CH3CHCH2 adsorbed on Mo(110) was studied in r2SCAN+rVV10//rev-vdW-DF2 (remark: the same calculation in rev-vdW-DF2 missed its lab check on binding energies), where its harmonic free energy of adsorption at 10 Pa (200 °C) equals -0.70 eV, its harmonic free energy of adsorption at 10 Pa (300 °C) equals -0.43 eV and its harmonic free energy of adsorption at 10 Pa (400 °C) equals -0.16 eV.
Within HSE06 ΔSCF on r2SCAN+rVV10 geometries, a C atom (bonded to 3 H and Si; one of 3 alike) of intact adsorbed SiMe3(NEt2) on dried amorphous SiO2, with strained, exposed Si and 1.4 free OH per nm² (coverage 0.69 per nm²) (remark: not checked against measurements; one small patch, and a learned potential made the glass; the surface is metastable, as it has a lower form) is found to have a core-level C 1s binding-energy shift (relative to C bonded to 3 H and Si in gaseous SiMe3(NEt2)) of 0.93 eV.
Within rev-vdW-DF2, the band of the bend of OH bonded to Ga (mixed with the bend of OH bonded to two Ga; the 4th highest in wavenumber of 4 such; 2 modes per cell) on hydroxylated β-Ga2O3(010) surface with 5.8 terminal and 5.8 bridging OH groups per nm² (1.4 nm² per periodic cell) (remark: not checked against measurements) is found to have an infrared intensity (per cell, field normal to the surface) of 12 km/mol.
the gas-phase reaction FeBr → Fe + Br was studied in a collision-limit estimate on r2SCAN-D4//PBE0-D3(BJ) (remark: not checked against measurements; a ground state's spin is unsure), where its log10 of an upper bound on the high-pressure rate constant in s⁻¹ (200 °C) equals -19.9, its log10 of an upper bound on the high-pressure rate constant in s⁻¹ (300 °C) equals -13.8 and its log10 of an upper bound on the high-pressure rate constant in s⁻¹ (400 °C) equals -9.6.
The Al vacancy at the coherent twin boundary on (111) in Al in Fm-3m (relative to its site in the bulk) was studied in RPBE on rescaled r2SCAN geometries (VASP) (remark: not checked against measurements), where its site energy (0.0 Å from the fault's middle, in hexagonal stacking) equals 0.054 eV and its site energy (2.3 Å from the fault's middle, in cubic stacking) equals -0.044 eV.
RuF4 adsorbed on the Al-terminated RuAl(100) surface precovered with 9.3 Al atoms/nm² (slab cell with a surface area of 1.07 nm²) was studied in RPBE//rev-vdW-DF2 (remark: the same calculation in rev-vdW-DF2 missed its lab check on clean surfaces; an adsorbed state may be short-lived), where its adsorption energy (negative if bound) equals -5.34 eV and its change in adsorption energy from the clean surface (positive if weaker) equals 1.80 eV.
The removal of one surface atom as SiF4(g) on 4H-SiC(0001), with one H on each top Si atom, after replacing 6.1 H per nm² by F (0.98 nm² slab cell) was studied in r2SCAN+rVV10 (remark: not checked against measurements; an upper bound; on the hexagonally stacked one of this polytype's two terraces), where its removal energy (at the easiest site found, with any ligands taken from the surface) equals 9.35 eV.
C interstitial migration in Ni2Al3 intermetallic in P-3m1 (highest saddle point for diffusion in the (001) plane, C coordinated by 2 Al and 2 Ni) was studied in r2SCAN, where its vibrational energy ħω of C in the fixed host (lower of two modes across the path) equals 47 meV and its vibrational energy ħω of C in the fixed host (higher of two modes across the path) equals 94 meV.
An O atom (bonded to 1 In and 2 Zn; to 1 In and 3 Zn without the defect; 3.81 Å from the defect) at interstitial H (charge -1; as H on metal; nearest metals In at 1.9 Å, In at 2.1 Å, Ga at 3.1 Å, Zn at 3.3 Å and Zn at 3.5 Å) in low-density a-InGaZnO4 (ρ = 5.24 g/cm³) was studied in r2SCAN (remark: not checked against measurements; a learned potential made the glass; usually not the lowest form at this charge; without the cell's charged background, about 0.2 eV higher per unit of positive charge; with the core hole its sign may differ), where its initial-state O 1s binding-energy shift (relative to its element's mean in the defect-free film) equals -0.24 eV and its initial-state O 1s binding-energy shift (relative to the same atom without the defect) equals -0.14 eV.
Within r2SCAN, a vacancy of Si next to interstitial H in zinc-blende SiGe in F-43m (an ordered alloy, charge +1, C3v symmetry, local vibrational mode: the 2nd highest of 2, a bend or wag of H across its bond to Ge, 2-fold degenerate) (remark: the cell may be too small) is found to have a share of the mode's kinetic energy (on the defect's H) of 0.90.
Within rev-vdW-DF2//r2SCAN+rVV10, the reaction O-Hf(NEtMe)3* + H2O → O-Hf(NEtMe)2(OH)* + HNEtMe (co-reactant's ligand exchange; following O-H* + Hf(NEtMe)4 → O-Hf(NEtMe)3* + HNEtMe; the grafted Hf is bonded to one O and one OH of the surface) on amorphous Ta2O5 surface with an OH density of 4.7 nm⁻² (in-plane supercell area 1.27 nm²) (remark: not checked against measurements; one patch of a glass that a learned potential made) is found to have an adsorption energy before reaction (negative if bound) of -0.82 eV, a reaction energy (from the separated reactants to the separated products) of -0.14 eV, a reaction energy (from the separated reactants to the separated products, at the best site found) of -0.56 eV, a reaction energy (from the separated reactants to the adsorbed products, before desorption) of -0.98 eV and a desorption energy of the gaseous product of 0.84 eV.
wurtzite AlN alloyed with Ca and V at 4.17% and 2.08% of the cation sites, respectively (cell and ions relaxed to zero stress, single Al45Ca2VN48 SQS cell) was studied in r2SCAN+rVV10, where its mean Born effective charge of Al (perpendicular to c) equals 2.56 e, its mean Born effective charge of Al (along c) equals 2.71 e, its mean Born effective charge of Ca (perpendicular to c) equals 2.16 e, its mean Born effective charge of Ca (along c) equals 2.23 e, its mean Born effective charge of V (perpendicular to c) equals 3.02 e and its mean Born effective charge of V (along c) equals 3.65 e.